First-principles data

AuSn$_2$ (space group Fm$\bar{3}$m, no. 225) by revPBE -> DOS within ~0.2 eV of E$_F$ 0.578 states/eV per atom
BiIn$_3$Ni$_8$ (space group P$\bar{6}$m2, no. 187), pressure: 1.5 GPa by DFT (PBE) -> volume per atom 14.3 Å³ per atom
ordered Hf$_{0.5}$Zr$_{0.5}$Se$_2$ (space group P$\bar{3}$m1, no. 164), biaxial ε$_∥$ = +2%, (0001) plane by GW (G0W0@PBE) -> calculated E$_{gap}$ 0.85 eV
ordered Ba$_{0.5}$Sr$_{0.5}$Zr$_{0.5}$Ti$_{0.5}$O$_3$ (space group P4$_2$/m, no. 84) by SevenNet-0+D3(BJ) (machine-learned potential) -> volume per atom 13.6 Å³ per atom
CoNbSe$_4$ (space group P$\bar{6}$m2, no. 187) by DFT (PBE) (remark: doubtful: it includes the strain energy of another functional's geometry) -> formation energy -0.47 eV atom⁻¹
PbSeSn$_2$Te$_2$ (space group P3m1, no. 156) by DFT (PBE) -> elastic constant C$_{33}$ 36.39 GPa, elastic constant C$_{44}$ 5.26 GPa, ν (Hill average) 0.342, longitudinal sound velocity v$_l$ (polycrystalline) 2.617 km/s, S-wave velocity of the polycrystalline material 1.283 km/s, elastic Debye temperature θ$_D$ 135.0 K
CSi$_2$ (space group Imma, no. 74) by GFN1-xTB (tight binding) (remark: doubtful: it relaxed to a cell whose proportions differ from the given one's by over 8%) -> Hill-averaged shear modulus G$_H$ 40.73 GPa, Young's modulus (Voigt–Reuss–Hill average) 110.6 GPa
ordered Ta$_{0.5}$Nb$_{0.5}$ (space group R$\bar{3}$m, no. 166) by PET-OMAD-S (machine-learned potential) (remark: without LO-TO splitting) -> top zone-centre optical mode 199 cm^-1
N$_3$Sc$_2$Y (space group Immm, no. 71) by DFT (r2SCAN) -> volume per atom 12.6 Å³ per atom
ordered Na$_{0.5}$Li$_{0.5}$V$_2$O$_4$ (space group P$\bar{1}$, no. 2) by PBE+U -> formation energy -2.45 eV atom⁻¹
Cu2SiP2 (space group Pmmm), at 20 GPa by r²SCAN+rVV10 -> DOS within ~0.2 eV of E$_F$ 0.289 states/eV per atom
AlO$_3$Y (space group Imma, no. 74) by PBE0@PBE -> calculated direct band gap 7.029 eV